DFT results

HSE06 gives germanium-site bismuth (Bi_Ge) in germanium dioxide (GeO₂) [Ama2] (1 in 12) a theoretical widest band gap in the vicinity of the Fermi level of 2.395 eV, a theoretical gap between the highest occupied and lowest unoccupied levels of 1.720 eV, a net μ_spin per cell of 1 μ_B and a largest local magnetic moment (spin contribution) of 0.291 μ_B. In experiments on undoped GeO2 (amorphous), the optical gap is 5.63 eV. HSE06 predicts that a (101)-oriented surface of RhIn₂ [I4/mcm] (6.4 Å film) (remark: doubtful: it includes the strain energy of another functional's geometry) has a specific surface energy of 0.9 J m⁻². HSE06+D3(BJ) gives TiPt3S3Te4Se [Cm] a theoretical energy gap of 0.0 eV. mBEEF gives La₈AgGa₂ [C2/m] a near-Fermi-level density of states (DOS, window half-width ≈ 0.4 eV) of 1.082 states/eV per atom. LDA gives selenium-site bromine (Br_Se) (next to 1 Ag and 3 Pt) in Pt₂AgSe₄ [P2/m] (1 in 16) (remark: doubtful: it includes the strain energy of another functional's geometry) a substitution energy E_sub of 0.5 eV. r2SCAN gives CaMg2ZnN [P4/mmm] a near-Fermi-level density of states (DOS, window half-width ≈ 0.4 eV) of 0.429 states/eV per atom. HSE06 gives a (010)-oriented surface of La₅FeAg₂ [Pbam] (6.1 Å film) a theoretical energy gap of 0.0 eV. r2SCAN predicts that Au₆In₂BiSb₃ [Pm] has a Bi–neighbour distance averaged over the 6 closest atoms of 3.002 Å and a Sb–neighbour distance averaged over the 6 closest atoms of 2.902 Å.